Simulation summary

With r²SCAN+D3(BJ), we obtain for CO<sub>2</sub> in R-3c, rhombohedral (P = 2 GPa) an electron effective mass m* of 0.72 m0.
With HISS, we obtain for manganese iron gallium sulfide (Mn<sub>2</sub>Fe<sub>3</sub>GaS<sub>8</sub>) in R-3m, rhombohedral a maximum atom-resolved spin moment of 4.440 μ_B.